transition-state theory on r2SCAN+rVV10 gives HfCl4 adsorbed on a full inhibitor layer of CF3C2H4SH (bound by CF3C2H4SH → C3H4SF3* + ½ H2; 5.7 per nm²) on bare Ru(0001) (1.57 nm² cell, gas at 10 Pa) (remark: not checked against measurements; with estimated vibrations) a log10 of the equilibrium fractional coverage by the intact molecule at 250 °C, ignoring reactions of -10.2.

transition-state theory on r2SCAN+rVV10 gives HfCl4 adsorbed on a full inhibitor layer of diethyl disulfide (bound by Et2S2 → 2 C2H5S*; 2.7 per nm²) on bare Cu(111) (1.48 nm² cell, gas at 10 Pa) (remark: not checked against measurements; with estimated vibrations) a log10 of the equilibrium fractional coverage by the intact molecule at 250 °C, ignoring reactions of -5.7.

transition-state theory on rev-vdW-DF2//r2SCAN+rVV10 predicts that MoCl5 adsorbed on a full inhibitor layer of phenol (bound by phenol → C6H5O* + ½ H2; 5.6 per nm²) on bare (100) face of TiN (at a gas pressure of 10 Pa, in a 1.78 nm² simulation cell) (remark: not checked against measurements; its electronic state is in doubt; the adsorbed precursor is ionized, so this holds only at about one per cell; with estimated vibrations) has a log10 of the equilibrium fractional coverage by the intact molecule at 400 °C, ignoring reactions of -6.0.

transition-state theory on ωB97M-V//r2SCAN+rVV10 gives (1-ethyl-1,4-cyclohexadiene)(ethylbenzene)ruthenium adsorbed on a-SiO₂ with 4.1 F/nm² (at a gas pressure of 10 Pa, in a 1.45 nm² simulation cell) (remark: not checked against measurements; crowded by its periodic images; one patch of a glass that a learned potential made; the slab has a lower form) a log10 of the equilibrium fractional coverage by the intact molecule at 250 °C, ignoring reactions of -6.3.